DFT results

| Crystal | System | Functional | Remark | Result |
|---|---|---|---|---|
| Ge(111), with one Cl on each top Ge atom | recoil ejection of Cl from the surface, kick along the outward normal to the Cl atom, which has 1 Cl-Ge bond to the surface and is outermost, 1.25 nm² cell at 0 K, one trajectory after a recoil of 3.943 eV | r²SCAN molecular dynamics | - | potential energy change at 13.38 fs 1.10 eV; potential energy change at 25.88 fs 2.02 eV; potential energy change at 45.57 fs 2.81 eV; potential energy change at 71.47 fs 3.20 eV; potential energy change at 102.73 fs 3.33 eV |
| bare Si0.5Ge0.5(100), with buckled dimers (p(2×2)) | recoil ejection of Ge from the surface, kick 50° from the outward normal at a random open azimuth to the Ge atom, which has 2 Ge-Ge and 1 Ge-Si bonds to the surface and is outermost, 1.22 nm² cell at 0 K, one trajectory after a recoil of 11.74 eV | r²SCAN molecular dynamics | - | potential energy change at 153.13 fs 5.30 eV; potential energy change at 193.26 fs 5.54 eV |
| (2×1)-reconstructed Si(100) surface with one H per dimer atom, of which 0.8 per nm² are then replaced with F | recoil ejection of SiF from the surface, kick along the outward normal to the group SiF as a whole, which has 3 Si-Si bonds to the surface and whose Si lies 1.51 Å below the highest atom, 1.18 nm² cell at 0 K, one trajectory after a recoil of 8.685 eV | r²SCAN molecular dynamics | - | potential energy change at 103.3 fs 6.75 eV; potential energy change at 131.8 fs 6.89 eV |
| bare Pt(111) slab | one impact of a neutral 4 eV Xe atom, incident at 45° from the normal, on a line that passes 1.63 Å from Pt at the top and 1.95 Å from Pt at the top, slab at 0 K, depths below the host's highest atom, negative above it | r²SCAN molecular dynamics | one trajectory, not a mean | potential energy change at 1.3 fs -0.05 eV; potential energy change at 27.2 fs -0.09 eV; potential energy change at 53.7 fs -0.13 eV; potential energy change at 80.1 fs -0.07 eV; potential energy change at 107 fs 0.27 eV; potential energy change at 135.9 fs 1.03 eV |
| (0001) facet of a graphite crystal | one impact of a neutral 48 eV Ar atom, incident along the normal, aimed at a point 0.1 Å from the middle of the widest gap between the top atoms, on a line that passes 1.32 Å from C at the top and 1.36 Å from C at the top, slab at 0 K, depths below the host's highest atom, negative above it | r²SCAN molecular dynamics | one trajectory, not a mean | potential energy change at 0.9 fs -0.02 eV; potential energy change at 5.1 fs 0.46 eV; potential energy change at 9.5 fs 3.84 eV; potential energy change at 14.2 fs 15.85 eV; potential energy change at 16.4 fs 22.14 eV; potential energy change at 22.6 fs 28.23 eV |
| amorphous SiO2 surface with a free OH density of 1.4 nm⁻² | one impact of a neutral 35 eV Ar atom, incident along the normal, aimed at a point 0.1 Å from the highest Si atom, on a line that passes 1.28 Å from O at the top and 1.96 Å from H 0.1 Å above the top, slab at 0 K, depths below the host's highest atom, negative above it | r²SCAN molecular dynamics | one trajectory, not a mean; a learned potential made the glass | potential energy change at 1 fs -0.02 eV; potential energy change at 6 fs 0.13 eV; potential energy change at 11 fs 1.40 eV; potential energy change at 16.3 fs 6.27 eV; potential energy change at 22.5 fs 14.26 eV; potential energy change at 24 fs 16.41 eV |
| fluorinated α-Al2O3(0001), with 15.3 bridging F per nm² | recoil ejection of F from the surface, kick along the outward normal to the F atom, which has 2 F-Al bonds to the surface and is outermost, 1.37 nm² cell at 0 K, one trajectory after a recoil of 9.357 eV | r²SCAN molecular dynamics | - | potential energy change at 63.84 fs 7.74 eV |
| bare Ru(0001) | one impact of a neutral 5 eV F atom, incident along the normal, aimed at a point 0.1 Å from the highest Ru atom, on a line that passes 0.10 Å from Ru at the top and 1.48 Å from Ru 2.0 Å below the top, slab at 0 K, depths below the host's highest atom, negative above it | r²SCAN molecular dynamics | the total energy wasn't well conserved; one trajectory, not a mean | potential energy change at 82.4 fs 2.32 eV |
| initially bare monoclinic HfO2(-111), then modified (O replaced by 2 F: 5.3 per nm²) | recoil ejection of HfF from the surface, kick along the outward normal to the group HfF as a whole, which has 3 Hf-O and 4 Hf-F bonds to the surface and whose Hf lies 1.86 Å below the highest atom, 1.31 nm² cell at 0 K, one trajectory after a recoil of 20.54 eV | r²SCAN molecular dynamics | may be off, as the trajectory didn't conserve energy well | potential energy change at 113.55 fs 10.37 eV; potential energy change at 142.77 fs 11.30 eV; potential energy change at 171.8 fs 12.03 eV; potential energy change at 198.38 fs 12.35 eV; potential energy change at 234.59 fs 13.34 eV |
| bare W(100) | one impact of a neutral 15 eV He atom, incident along the normal, on a line that passes 1.16 Å from W at the top and 1.63 Å from W at the top, slab at 0 K, depths below the host's highest atom, negative above it | r²SCAN molecular dynamics | one trajectory, not a mean | potential energy change at 18.7 fs 8.76 eV; potential energy change at 23.7 fs 10.47 eV; potential energy change at 26.7 fs 11.69 eV; potential energy change at 30.2 fs 8.41 eV; potential energy change at 43 fs 4.39 eV; potential energy change at 52.6 fs 2.01 eV |
| monolayer of MoS2, then modified (added O: 5.7 per nm²) | recoil ejection of MoO6S from the surface, kick along the outward normal to the group MoO6S as a whole, which has 1 Mo-O bond to the surface and whose Mo lies 2.66 Å below the highest atom, 1.40 nm² cell at 0 K, one trajectory after a recoil of 2.389 eV | r²SCAN molecular dynamics | may be off, as the trajectory didn't conserve energy well | potential energy change at 38.04 fs 0.72 eV; potential energy change at 92.04 fs 1.41 eV; potential energy change at 170.04 fs 1.64 eV |
| bare Cu(111) | one impact of a neutral 50 eV Ar atom, incident along the normal, on a line that passes 0.71 Å from Cu at the top and 1.90 Å from Cu at the top, slab at 0 K, depths below the host's highest atom, negative above it | r²SCAN molecular dynamics | one trajectory, not a mean | potential energy change at 0.6 fs -0.03 eV; potential energy change at 4.6 fs -0.02 eV; potential energy change at 8.7 fs 0.14 eV; potential energy change at 12.8 fs 1.03 eV; potential energy change at 17.7 fs 9.39 eV; potential energy change at 20.7 fs 23.87 eV |